When P213 RuSi(100) on Aea2 Si2CN4(100) is calculated with r2SCAN+rVV10, the work of separation per unit area is 1.62 J/m², the shortest interfacial contact distance is 1.83 Å and the potential step due to the interface dipole is -0.48 eV. We ran r2SCAN+rVV10 on a hexagonal MnBi (10-10)/orthorhombic K2PtS2 (001) stack and found that its shortest interfacial contact distance is 3.52 Å and its potential step due to the interface dipole is 2.28 eV. We ran r2SCAN with hybrid band edges on amorphous TiO2 on 4H-SiC (remark: a learned potential made the glass) and found that its hole tunneling barrier is 1.799 eV. We ran a dielectric-dependent hybrid with spin–orbit coupling on β-Al0.75Ga1.25O3/β-Al0.25Ga1.75O3 on β-Al0.25In0.25Ga1.5O3(010) (remark: this method failed a lab check: barrier for holes) and found that its valence band step from β-Al0.25Ga1.75O3 to β-Al0.75Ga1.25O3 is -0.024 eV.